crystal	symmetry	case	method	ionisation energy [eV]
CaAs2O6	P-31m	(10-11) surface, ending in O over O and As, from the bulk band edges	r²SCAN	8.26
Mo₂FeNaO₈ (100)	C2/c	O-terminated, with MoO and O beneath, from the bulk band edges	r2SCAN+U	9.69